First-principles data

Calculations on ScGeTe4 (space group Cmc2_1, #36) with r2SCAN+D4 yield a crystal density of 5.78 g/cm3, an energy relative to competing phases of 55 meV atom⁻¹ and a Fermi-level density of states of 0.29 per eV per atom.
With r²SCAN, we obtain for LiSc7Hf40 (space group P-62m) (no spin) a crystal density of 11.52 g/cm3, a cohesive energy of 5.90 eV per atom and a Fermi-level density of states of 0.60 per eV per atom.
Experimentally, TiTe2 (P-3m1) has a density of 6.26 g/cm³ (CdI2 type, X-ray diffraction). Calculations on CdI2-type titanium ditelluride with r2SCAN+D4 yield a crystal density of 6.06 g/cm3, an energy relative to competing phases of -35 meV atom⁻¹ and a Fermi-level density of states of 0.41 per eV per atom.
Calculations on Cu8Hg4PdGe3Te8S8 (space group Imm2, #44) with r²SCAN yield a crystal density of 6.32 g/cm3, an energy relative to competing phases of 119 meV atom⁻¹, a cohesive energy of 3.02 eV per atom and a Fermi-level density of states of 0.24 per eV per atom.
With r2SCAN+D4, we obtain for LiYI4 (space group P2/m) a crystal density of 4.41 g/cm3 and an energy relative to competing phases of 14 meV atom⁻¹.
Calculations on Ba8CaNi7F32 (space group P1, #1) with r2SCAN+U yield a crystal density of 4.99 g/cm3 and an energy relative to competing phases of 15 meV atom⁻¹.
Calculations on MnP4O11 (space group P2_1/c, #14) with r2SCAN+U yield a crystal density of 2.65 g/cm3 and an energy relative to competing phases of -15 meV atom⁻¹.
With r2SCAN+rVV10, we obtain for Zr2TiN2 (space group C2/m) a crystal density of 6.40 g/cm3, an energy relative to competing phases of 9 meV atom⁻¹, a cohesive energy of 6.99 eV per atom and a Fermi-level density of states of 0.35 per eV per atom.
Calculations on Ag2CdSnSe2S2 (space group Pc, #7) with r2SCAN+rVV10 yield a crystal density of 5.37 g/cm3, an energy relative to competing phases of 11 meV atom⁻¹ and a cohesive energy of 3.25 eV per atom.
With r²SCAN, we obtain for Ag2InBS4 (space group I-4) a crystal density of 4.82 g/cm3, an energy relative to competing phases of 23 meV atom⁻¹ and a cohesive energy of 3.72 eV per atom.
Calculations on In2Te2Se (space group Cc, #9) with r2SCAN+rVV10 yield a crystal density of 5.52 g/cm3, an energy relative to competing phases of 11 meV atom⁻¹ and a cohesive energy of 3.09 eV per atom.
With r²SCAN, we obtain for Pt3B (space group P6_322, #182) a crystal density of 18.13 g/cm3, an energy relative to competing phases of 51 meV atom⁻¹, a cohesive energy of 5.99 eV per atom and a Fermi-level density of states of 0.32 per eV per atom.
Calculations on Zn4Cr3Sb(P2O7)4 (space group P1, #1) with HSE06 yield a crystal density of 3.71 g/cm3 and an energy relative to competing phases of 79 meV atom⁻¹.
With r2SCAN+U, we obtain for Zn7Ni8PdO16 (space group R-3m, #166) a crystal density of 7.00 g/cm3 and an energy relative to competing phases of 91 meV atom⁻¹.
In the lab, NbAl3 (tetragonal, I4/mmm) shows a density of 4.46 g/cm³ (theoretical density). Calculations on D022 niobium trialuminide (space group I4/mmm, #139) with r²SCAN yield a crystal density of 4.58 g/cm3, a cohesive energy of 4.78 eV per atom and a Fermi-level density of states of 0.132 per eV per atom.
Calculations on Y7Al24VO48 (space group P1, #1) with r²SCAN yield a crystal density of 4.09 g/cm3, an energy relative to competing phases of 57 meV atom⁻¹ and a cohesive energy of 6.59 eV per atom.